DFT results

Crystal, Symmetry, Case, Theory, Remark, Result
Pd3Pt5, P4/mmm, "(1 1 0)-oriented surface, 5.9 Å film", optB88-vdW, -, work function 5.70 eV
corundum-type indium oxide, R-3c, "Cu incorporated on the In sublattice, 6.25% Cu", DFT-HSE06, -, lattice constant a 5.462 Å; lattice constant c 14.49 Å; mean distance from the doped site to its 6 nearest neighbours 2.053 Å; change in volume per atom -1.606 %
orthorhombic CuO2Sr, -, "La incorporated on the Sr sublattice, 1 in 8", SevenNet-0 (machine-learned potential), -, substitution energy -1.77 eV
CuRh3Zn2, Cmmm, -, r2SCAN+SOC, -, density of states within about 0.4 eV of the Fermi level 1.075 states/eV per atom
Cu2NbNi4Ta, Pmm2, -, DFT-r2SCAN, -, density of states within about 0.4 eV of the Fermi level 0.564 states/eV per atom; energy of mixing from NbNi2Cu and TaNi2Cu in the Pmmn structure 0.115 meV/atom
Ag6NbTaTe8, P-4m2, "Pb incorporated on the Ag sublattice (site 1 of 3), 1 in 12", DFT-HSE06, -, net spin moment of the cell 1 μB; largest spin moment on one atom 0.391 μB
NiPd2, Immm, "(0 0 1)-oriented surface, 12.2 Å film", HISS, "doubtful: the cells may be in different spin or electronic states, so their differences needn't come from the stated change", magnetic moment 0.63 μB per atom
Ta5Ti3C8, C222, -, SCAN+rVV10, -, density of states within about 0.4 eV of the Fermi level 0.286 states/eV per atom
Sc4IrBi2, C2/c, "Cu substituting for Ir, 1 in 4", DFT-r2SCAN, -, lattice constant a 12.41 Å; lattice constant b 11.13 Å; lattice constant c 5.490 Å; mean distance from the doped site to its 10 nearest neighbours 2.754 Å; change in volume per atom -0.870 %
BrH3S, R3m, "neutral S vacancy defect, 35-atom cell, from the pure elements", rVV10, -, formation energy 1.38 eV
Cl4Cs2O2Ru, I4/mmm, "(1 0 0)-oriented surface, 10.9 Å film", DFT-HSE06, -, electron affinity 4.63 eV
Cs2TeO2F4, C2/m, -, DFT-HSE06, -, volume 20.3 Å³ per atom